DFT results

With PET-OMAD-S (machine-learned potential), we obtain for C₄GeSi₅ (Cm) an atomic volume of 11.9 Å³ per atom.